Relaxed structures from a DFT study of Si on Ga's site at the Ga core of the perfect 60° dislocation in GaP (F-43m)

They can include metastable forms and reference structures, such as a clean host or a free molecule. Learned potentials proposed many of the starting structures, and made any amorphous part.

The defect in the dipole's cell (Ga287P288Si, charge -1), relaxed in r2SCAN:
576
Lattice="18.2202 -18.9769 -0.8794 21.7806 18.9769 0.4988 0 0 15.4207" pbc="T T T"
P 23.816 -0.387 -0.215
P 22.122 -3.554 0.003
Ga 17.619 -2.765 -0.013
Ga 24.339 -2.735 0.007
P 20.067 -6.717 0.145
Ga 22.285 -5.923 0.125
P 15.469 -3.604 0.069
P 19.854 -16.207 0.188
Ga 15.495 -15.423 0.24
Ga 22.142 -15.409 0.189
P 22.299 -13.036 0.217
Ga 24.572 -12.271 0.235
Ga 17.862 -12.25 0.243
P 17.904 -9.887 0.245
P 24.623 -9.874 0.213
Ga 20.12 -9.084 0.203
P 26.883 -6.636 0.189
Ga 15.634 -5.952 0.202
Ga 29.136 -5.723 0.25
P 29.179 -3.265 0.163
P 15.649 -13.062 0.3
Ga 26.877 -9.059 0.252
P 10.662 -0.659 0.266
Ga 13.524 -9.119 0.358
P 13.469 -6.791 0.361
Ga 11.186 -2.928 0.385
Ga 31.662 -2.602 0.43
P 11.327 -9.893 0.484
Ga 9.106 -6.132 0.59
P 38.908 -0.418 0.625
P 32.333 -0.311 0.591
Ga 34.596 0.4 0.618
P 6.883 -6.783 0.696
P 9.097 -3.844 0.707
Ga 4.985 -2.747 0.842
P 35.064 2.746 0.797
Ga 30.891 3.82 0.946
Ga 33.12 6.772 0.922
P 5.526 -0.427 1.034
Ga 7.873 0.301 1.044
Ga 1.182 0.423 1.006
P 30.894 6.117 1.031
Ga 29.066 0.843 1.134
P 8.49 2.635 1.107
Ga 28.665 9.881 1.136
P 28.672 3.161 1.198
Ga 10.913 3.324 1.233
P 10.881 5.78 1.213
P 13.133 9.09 1.232
P 26.455 9.146 1.236
P 24.322 5.956 1.333
Ga 13.126 6.666 1.285
Ga 26.471 6.828 1.266
P 19.873 9.081 1.335
Ga 15.389 9.881 1.303
Ga 22.088 9.889 1.317
P 15.453 12.27 1.3
P 22.147 12.25 1.336
Ga 17.723 13.039 1.345
Ga 24.362 13.071 1.303
P 15.625 2.73 1.417
Ga 17.841 3.544 1.449
Ga 24.482 3.607 1.398
P 17.694 5.916 1.366
Ga 19.911 6.715 1.369
P 17.923 15.405 1.398
P 24.537 15.426 1.374
Ga 20.207 16.217 1.412
P 13.864 -0.509 1.5
P 22.328 2.757 1.465
Ga 16.013 0.371 1.598
P 20.518 -0.417 1.69
P 27.142 -0.294 1.728
Ga 22.686 0.405 1.686
P 18.757 -3.57 1.936
Ga 20.945 -2.765 1.902
P 25.577 -3.492 1.974
Ga 14.347 -2.809 1.978
Ga 27.824 -2.588 2.004
Ga 18.781 -15.406 2.123
Ga 21.19 -12.243 2.144
P 21.242 -9.87 2.132
Ga 23.482 -9.081 2.13
P 16.743 -6.742 2.13
P 23.448 -6.699 2.067
Ga 18.933 -5.931 2.064
Ga 25.684 -5.875 2.09
P 16.537 -16.232 2.155
P 18.95 -13.041 2.163
Ga 14.584 -12.25 2.24
P 27.997 -9.909 2.198
Ga 16.803 -9.096 2.177
P 30.266 -6.604 2.204
P 14.608 -9.906 2.271
Ga 12.372 -6.03 2.305
Ga 32.557 -5.872 2.339
P 12.257 -3.711 2.291
Ga 10.227 -9.157 2.435
P 32.717 -3.491 2.379
Ga 35.061 -2.748 2.448
Ga 31.152 0.673 2.436
P 10.202 -6.852 2.491
Ga 5.845 -5.967 2.65
P 35.588 -0.417 2.556
Ga 37.865 0.4 2.56
P 5.935 -3.629 2.745
Ga 8.147 -2.97 2.675
Ga 34.045 3.62 2.727
P 31.842 2.92 2.835
P 34.162 5.956 2.825
P 2.216 -0.397 2.927
P 8.767 -0.703 2.996
Ga 4.506 0.413 2.96
P 5.012 2.754 2.994
Ga 7.364 3.479 3.029
P 7.466 5.877 3.049
Ga 29.795 6.839 2.988
P 29.772 9.149 3.04
Ga 9.75 6.635 3.12
Ga 12.008 9.939 3.138
P 12.174 2.615 3.199
Ga 27.607 3.825 3.166
P 14.304 5.89 3.235
P 27.584 6.127 3.177
P 16.52 9.081 3.239
P 23.183 9.096 3.239
Ga 25.374 9.919 3.184
P 25.413 12.258 3.216
Ga 12.622 0.243 3.318
P 25.555 2.814 3.341
Ga 14.411 3.499 3.304
P 21.034 5.924 3.304
Ga 16.543 6.699 3.28
Ga 23.222 6.742 3.268
Ga 18.76 9.87 3.263
P 18.827 12.24 3.271
Ga 21.066 13.045 3.273
P 21.266 15.407 3.33
Ga 23.512 16.242 3.317
P 19.009 2.751 3.4
Ga 21.199 3.563 3.383
P 17.19 -0.424 3.574
Ga 19.364 0.395 3.58
Ga 25.988 0.481 3.583
P 23.844 -0.398 3.65
Ga 17.618 -2.766 3.843
P 15.469 -3.606 3.924
P 22.122 -3.558 3.858
Ga 24.338 -2.741 3.858
P 19.851 -16.207 4.043
Ga 22.14 -15.41 4.044
P 20.065 -6.72 4
P 26.879 -6.639 4.04
Ga 22.284 -5.926 3.979
P 29.161 -3.278 4.007
Ga 15.474 -15.424 4.087
P 22.297 -13.036 4.072
Ga 17.856 -12.252 4.096
Ga 24.571 -12.272 4.09
P 17.902 -9.889 4.099
P 24.621 -9.875 4.067
Ga 20.118 -9.087 4.057
Ga 26.876 -9.062 4.105
Ga 15.634 -5.954 4.058
Ga 29.132 -5.735 4.098
P 10.664 -0.657 4.122
P 15.64 -13.063 4.154
Ga 13.522 -9.123 4.213
P 13.468 -6.794 4.216
Ga 11.187 -2.927 4.241
P 11.326 -9.901 4.338
Ga 31.612 -2.598 4.285
Ga 9.108 -6.13 4.446
P 32.153 -0.26 4.397
P 38.905 -0.42 4.476
Ga 34.492 0.422 4.454
P 6.885 -6.782 4.554
P 9.098 -3.842 4.564
P 35.028 2.755 4.639
Ga 4.987 -2.748 4.698
Ga 30.895 3.797 4.806
Ga 33.113 6.761 4.775
P 5.53 -0.429 4.888
Ga 7.876 0.3 4.899
Ga 1.18 0.423 4.859
P 30.89 6.098 4.884
P 8.492 2.634 4.962
P 28.728 3.038 5.036
Ga 28.667 9.882 4.992
Ga 10.913 3.324 5.088
P 10.881 5.78 5.068
Ga 13.126 6.665 5.139
Ga 26.482 6.838 5.116
P 13.133 9.091 5.086
P 26.454 9.156 5.106
P 17.695 5.914 5.222
P 24.33 5.956 5.193
Ga 19.912 6.712 5.227
P 19.875 9.079 5.191
Ga 15.389 9.882 5.156
Ga 22.091 9.886 5.175
P 22.149 12.247 5.192
P 15.453 12.272 5.151
Ga 17.724 13.039 5.199
Ga 24.364 13.067 5.161
P 17.923 15.405 5.249
P 24.54 15.423 5.229
P 15.627 2.73 5.272
P 22.31 2.755 5.335
Ga 17.844 3.543 5.305
Ga 24.458 3.603 5.259
Ga 20.207 16.215 5.265
P 13.864 -0.51 5.356
P 20.522 -0.42 5.546
Ga 16.013 0.371 5.456
Ga 22.692 0.404 5.535
P 27.149 -0.338 5.561
P 18.758 -3.571 5.792
P 25.574 -3.506 5.83
Ga 14.347 -2.81 5.834
Ga 20.946 -2.768 5.758
Ga 29.058 0.873 5.776
P 23.447 -6.703 5.923
Ga 18.934 -5.931 5.92
Ga 25.685 -5.888 5.946
Ga 27.834 -2.647 5.873
P 16.519 -16.23 6.004
Ga 18.77 -15.407 5.974
P 18.945 -13.042 6.017
Ga 21.187 -12.244 5.999
P 21.24 -9.872 5.987
Ga 16.804 -9.096 6.032
Ga 23.481 -9.085 5.985
P 16.743 -6.742 5.986
Ga 14.588 -12.246 6.097
P 14.609 -9.904 6.127
P 27.997 -9.909 6.052
P 30.266 -6.606 6.056
P 12.257 -3.714 6.147
Ga 12.372 -6.033 6.16
Ga 32.556 -5.87 6.186
P 32.714 -3.482 6.217
Ga 10.226 -9.163 6.29
P 10.202 -6.857 6.346
Ga 35.06 -2.744 6.295
P 35.55 -0.405 6.375
Ga 37.845 0.403 6.395
Ga 31.354 0.675 6.448
Ga 5.845 -5.967 6.506
Ga 8.146 -2.97 6.531
P 5.934 -3.63 6.601
Ga 34.076 3.632 6.598
P 31.876 2.952 6.717
P 34.165 5.964 6.684
P 2.223 -0.398 6.775
Ga 4.51 0.413 6.811
P 5.013 2.754 6.847
Ga 29.802 6.827 6.841
P 8.765 -0.703 6.853
Ga 7.365 3.479 6.883
P 7.466 5.877 6.904
P 29.773 9.138 6.894
Ga 27.658 3.765 7.012
P 27.603 6.078 7.012
Ga 9.751 6.635 6.974
Ga 12.008 9.937 6.992
Ga 25.375 9.92 7.049
P 12.174 2.614 7.054
P 14.303 5.89 7.09
Ga 16.542 6.697 7.134
Ga 23.227 6.739 7.122
P 16.52 9.078 7.091
P 23.184 9.094 7.099
Ga 18.76 9.869 7.116
P 18.828 12.238 7.123
P 25.412 12.259 7.078
Ga 21.067 13.044 7.126
Ga 12.62 0.242 7.173
P 25.575 2.804 7.188
Ga 14.412 3.498 7.159
Ga 21.193 3.56 7.249
P 21.037 5.922 7.162
P 21.269 15.405 7.181
Ga 23.515 16.241 7.169
P 19.005 2.749 7.262
P 17.193 -0.425 7.43
Ga 19.369 0.393 7.436
P 23.854 -0.412 7.5
Ga 25.993 0.474 7.456
P 22.122 -3.562 7.714
Ga 17.619 -2.767 7.698
Ga 24.342 -2.755 7.72
Ga 22.284 -5.93 7.836
P 15.469 -3.607 7.78
P 19.851 -16.206 7.891
Ga 22.14 -15.41 7.895
P 22.297 -13.036 7.925
Ga 24.571 -12.273 7.944
P 24.621 -9.876 7.923
Ga 20.118 -9.087 7.913
P 20.065 -6.721 7.855
P 26.88 -6.644 7.898
Ga 15.633 -5.955 7.913
P 29.171 -3.29 7.874
Ga 15.482 -15.422 7.952
P 15.643 -13.061 8.011
Ga 17.858 -12.251 7.953
P 17.902 -9.889 7.955
Ga 26.876 -9.066 7.961
Ga 29.136 -5.748 7.956
P 10.663 -0.66 7.977
Ga 13.521 -9.125 8.07
P 13.468 -6.796 8.071
Ga 11.186 -2.929 8.096
Ga 31.637 -2.631 8.147
P 11.325 -9.904 8.195
Ga 9.107 -6.134 8.3
P 38.91 -0.418 8.305
P 32.266 -0.312 8.337
Ga 34.571 0.419 8.334
P 6.884 -6.788 8.409
P 9.097 -3.845 8.418
P 35.037 2.759 8.515
Ga 4.986 -2.747 8.553
Ga 33.112 6.758 8.637
P 5.527 -0.428 8.743
Ga 1.183 0.424 8.7
Ga 30.891 3.787 8.697
P 30.889 6.09 8.746
Ga 7.873 0.301 8.755
P 8.491 2.634 8.817
Ga 28.668 9.874 8.844
P 28.733 3.002 8.947
Ga 10.912 3.323 8.943
P 10.88 5.779 8.923
P 13.132 9.089 8.94
P 24.338 5.943 9.045
Ga 13.125 6.664 8.994
Ga 26.502 6.793 8.959
P 19.873 9.08 9.047
P 26.463 9.122 8.956
Ga 15.389 9.879 9.006
Ga 22.087 9.889 9.028
P 22.147 12.249 9.048
P 15.454 12.269 8.997
Ga 17.724 13.038 9.048
Ga 24.361 13.071 9.017
P 15.625 2.73 9.129
Ga 24.484 3.59 9.117
P 17.693 5.915 9.077
Ga 19.91 6.713 9.08
P 17.926 15.405 9.093
P 24.538 15.426 9.085
Ga 20.21 16.216 9.113
P 13.862 -0.511 9.21
P 22.328 2.751 9.19
Ga 17.843 3.544 9.164
Ga 16.01 0.37 9.309
P 20.534 -0.419 9.4
P 27.169 -0.345 9.429
Ga 22.71 0.4 9.396
P 18.759 -3.571 9.647
Ga 20.948 -2.768 9.614
P 25.578 -3.51 9.69
Ga 14.346 -2.811 9.689
Ga 27.84 -2.655 9.74
Ga 29.1 0.829 9.687
Ga 18.785 -15.404 9.828
P 21.242 -9.871 9.843
Ga 23.482 -9.085 9.841
P 16.743 -6.743 9.841
P 23.448 -6.704 9.779
Ga 18.933 -5.931 9.775
Ga 25.686 -5.891 9.804
P 16.543 -16.229 9.858
P 18.951 -13.04 9.872
Ga 21.191 -12.243 9.854
P 27.997 -9.911 9.908
Ga 16.804 -9.096 9.888
P 30.268 -6.612 9.915
Ga 14.588 -12.248 9.955
P 14.608 -9.906 9.984
Ga 12.37 -6.035 10.015
Ga 32.562 -5.892 10.039
P 12.256 -3.715 10.002
Ga 10.225 -9.165 10.146
P 32.735 -3.515 10.07
Ga 35.08 -2.755 10.148
P 10.2 -6.859 10.201
P 35.635 -0.425 10.225
Ga 37.899 0.401 10.245
Ga 31.399 0.657 10.333
Ga 5.844 -5.968 10.358
Ga 8.145 -2.971 10.385
P 5.933 -3.63 10.456
Ga 34.066 3.63 10.476
P 34.165 5.962 10.545
P 2.215 -0.393 10.628
P 31.859 2.946 10.612
P 8.764 -0.704 10.707
Ga 4.504 0.415 10.665
P 5.011 2.755 10.701
Ga 7.363 3.479 10.738
Ga 29.802 6.825 10.7
P 29.772 9.135 10.749
P 7.465 5.877 10.759
Ga 9.75 6.633 10.83
Ga 12.008 9.932 10.848
P 12.172 2.614 10.91
P 14.302 5.89 10.946
P 27.614 6.047 10.876
P 16.518 9.081 10.946
P 23.183 9.094 10.949
Ga 25.377 9.911 10.89
P 25.413 12.253 10.928
Ga 12.619 0.242 11.028
Ga 14.408 3.498 11.014
Ga 27.681 3.726 10.957
P 21.037 5.922 11.013
Ga 16.541 6.699 10.989
Ga 23.225 6.739 10.965
Ga 18.757 9.871 10.97
P 18.825 12.241 10.977
Ga 21.064 13.047 10.981
P 21.265 15.41 11.035
Ga 23.511 16.246 11.024
P 19.013 2.751 11.116
P 25.588 2.783 11.053
Ga 21.206 3.56 11.103
P 17.191 -0.425 11.281
Ga 19.366 0.394 11.284
P 23.871 -0.41 11.361
Ga 26.029 0.45 11.351
P 15.468 -3.607 11.635
P 22.124 -3.561 11.569
Ga 17.618 -2.767 11.553
Ga 24.344 -2.754 11.581
P 19.856 -16.205 11.75
P 20.066 -6.72 11.71
Ga 22.284 -5.929 11.691
P 29.182 -3.288 11.733
Ga 15.502 -15.421 11.802
Ga 22.142 -15.409 11.753
P 22.299 -13.036 11.781
Ga 24.572 -12.272 11.8
Ga 17.864 -12.25 11.808
P 17.904 -9.887 11.81
P 24.622 -9.875 11.779
Ga 20.12 -9.086 11.768
Ga 26.877 -9.063 11.818
P 26.882 -6.641 11.756
Ga 15.632 -5.955 11.769
Ga 29.139 -5.742 11.814
P 10.662 -0.66 11.832
P 15.651 -13.061 11.866
Ga 13.519 -9.127 11.927
P 13.466 -6.797 11.927
Ga 11.185 -2.929 11.951
Ga 31.662 -2.655 11.992
P 11.321 -9.908 12.052
P 32.395 -0.375 12.131
Ga 9.106 -6.133 12.155
P 38.919 -0.418 12.175
Ga 34.651 0.402 12.17
P 6.882 -6.785 12.262
P 9.096 -3.845 12.273
Ga 4.983 -2.746 12.407
P 35.067 2.751 12.364
Ga 33.11 6.753 12.497
P 5.523 -0.427 12.598
Ga 7.871 0.3 12.609
Ga 1.188 0.425 12.564
Ga 30.858 3.78 12.599
P 30.882 6.084 12.605
P 8.489 2.634 12.672
Ga 28.666 9.879 12.694
Ga 10.911 3.323 12.798
P 10.88 5.779 12.779
Ga 26.484 6.808 12.786
P 13.132 9.09 12.798
P 26.46 9.131 12.807
P 17.693 5.916 12.931
P 24.329 5.952 12.893
Ga 13.125 6.665 12.85
Ga 19.91 6.715 12.933
P 19.872 9.082 12.9
Ga 15.389 9.878 12.865
Ga 22.087 9.89 12.88
P 15.454 12.266 12.86
P 22.145 12.251 12.901
Ga 17.724 13.036 12.907
Ga 24.36 13.072 12.867
P 24.535 15.427 12.938
P 15.624 2.729 12.982
P 28.695 2.957 12.967
Ga 17.841 3.544 13.014
Ga 24.495 3.604 12.964
P 17.93 15.403 12.956
Ga 20.212 16.217 12.973
P 13.863 -0.511 13.065
P 22.34 2.756 13.05
P 20.521 -0.418 13.245
Ga 16.012 0.37 13.163
Ga 22.691 0.403 13.237
P 27.21 -0.332 13.305
P 18.758 -3.569 13.501
P 25.577 -3.506 13.547
Ga 14.345 -2.812 13.543
Ga 20.946 -2.765 13.467
P 23.447 -6.704 13.634
Ga 18.934 -5.929 13.63
Ga 27.835 -2.629 13.586
P 16.544 -16.23 13.718
Ga 18.786 -15.405 13.687
P 18.952 -13.04 13.729
Ga 21.192 -12.243 13.71
P 21.241 -9.871 13.698
Ga 16.807 -9.093 13.743
Ga 23.482 -9.084 13.696
P 16.744 -6.741 13.696
Ga 25.683 -5.885 13.661
Ga 14.595 -12.244 13.808
P 14.612 -9.903 13.838
P 27.997 -9.909 13.765
P 30.267 -6.606 13.775
Ga 12.367 -6.037 13.87
Ga 32.561 -5.886 13.903
P 12.255 -3.716 13.856
P 32.733 -3.509 13.94
Ga 10.217 -9.17 14
Ga 35.077 -2.752 14.008
Ga 31.46 0.597 14.038
Ga 29.105 0.79 13.995
P 10.196 -6.862 14.056
P 35.631 -0.425 14.106
Ga 37.893 0.399 14.115
Ga 5.843 -5.966 14.213
Ga 8.145 -2.97 14.24
P 5.933 -3.629 14.31
Ga 34.09 3.63 14.317
P 31.909 2.909 14.437
P 34.176 5.963 14.398
P 2.215 -0.395 14.491
Ga 4.504 0.414 14.524
P 8.764 -0.703 14.562
P 5.012 2.754 14.559
Ga 7.364 3.479 14.595
P 7.465 5.878 14.615
Ga 29.797 6.822 14.552
P 29.756 9.132 14.603
P 27.569 6.064 14.729
Ga 9.75 6.635 14.686
Ga 12.008 9.938 14.706
Ga 25.372 9.92 14.742
P 12.173 2.614 14.764
Si 27.654 3.824 14.761
P 14.303 5.89 14.801
Ga 16.542 6.699 14.845
Ga 23.224 6.743 14.823
P 16.519 9.081 14.804
P 23.181 9.097 14.802
Ga 18.758 9.871 14.827
P 18.825 12.241 14.836
P 25.411 12.259 14.779
Ga 21.064 13.047 14.837
Ga 12.62 0.243 14.883
P 25.65 2.821 14.898
Ga 14.41 3.499 14.869
P 21.035 5.924 14.867
P 21.264 15.409 14.895
Ga 23.511 16.244 14.881
P 19.005 2.751 14.966
Ga 21.193 3.562 14.95
P 17.193 -0.424 15.137
Ga 19.369 0.395 15.14
Ga 25.991 0.397 15.167
